| formula | symmetry | system | functional | remark | result |
|---|---|---|---|---|---|
| 4H-SiC | - | complex formed by P incorporated on the Si sublattice and Be incorporated on the Si sublattice (P_{Si}–Be_{Si}), 4H polytype, charge 0, spin 1/2, on the hexagonal site of Si and the quasi-cubic site of Si, about C1 symmetry, nucleus: Si with 4 C at 1.86 to 1.90 Å, 1.86 Å from the atom with the most spin, the highest in isotropic coupling's size of 3 such | DD-PBE0 on HSE06 geometries | - | net spin on the atom (in its Voronoi cell) 0.008 electrons |
| m-HfO2 | - | complex formed by Sr incorporated on the Hf sublattice and Nb incorporated on the Hf sublattice (Sr_{Hf}–Nb_{Hf}), charge -2, spin 1/2, about C1 symmetry, nucleus: Hf with 7 O at 2.05 to 2.24 Å, 3.39 Å from the atom with the most spin | HSE06 | - | net spin on the atom (in its Voronoi cell) 0.005 electrons; net d spin on the atom (in its PAW sphere) 0.004 electrons |
| A-type La2O3 | - | complex formed by H at an interstitial site and Sr incorporated on the La sublattice (H_{i}–Sr_{La}), charge -1, spin 1/2, about Cs symmetry, nucleus: La with 7 O at 2.32 to 2.81 Å, 4.76 Å from the atom with the most spin | PBEsol on HSE06 geometries | this charge is never the stable one | net spin on the atom (in its Voronoi cell) 0.006 electrons |
| HfZrO4 | Pc, #7 | complex formed by Sc incorporated on the Hf sublattice and La incorporated on the Zr sublattice (Sc_{Hf}–La_{Zr}), polar orthorhombic phase, Hf and Zr in alternate (001) planes, charge -1, spin 1/2, about C1 symmetry, nucleus: La with 8 O at 2.30 to 2.93 Å, part of the defect, 2.31 Å from the atom with the most spin | PBEsol on HSE06 geometries | this charge is never the stable one | net spin on the atom (in its Voronoi cell) 0.037 electrons |
| Si | - | complex formed by a substitutional S impurity and a substitutional N impurity (S_{Si}–N_{Si}), charge 0, spin 1/2, about C3v symmetry, nucleus: Si with 4 Si at 2.35 to 2.41 Å, 5.92 Å from the atom with the most spin, mean of 6 alike | PBEsol on HSE06 geometries | the cell is far too small for this state; sensitive to the k-mesh | net spin on the atom (in its Voronoi cell) 0.007 electrons |
| monoclinic ZrO2 | P21/c | N on O's site next to Nb on Zr's site, charge -1, spin 1/2, on the O site with 4 Zr at a mean 2.21 Å, about C1 symmetry, nucleus: Zr with 7 O at 2.05 to 2.28 Å, 3.43 Å from the atom with the most spin | PBEsol on HSE06 geometries | - | net spin on the atom (in its Voronoi cell) 0.012 electrons |
| GaAs | - | Na incorporated on the Ga sublattice (Na_{Ga}), charge -1, spin 1/2, about C3v symmetry, nucleus: Ga with 4 As at 2.45 to 2.46 Å, 4.2 Å from the atom with the most spin, mean of 3 alike | r2SCAN on HSE06 geometries | - | net spin on the atom (in its Voronoi cell) -0.002 electrons |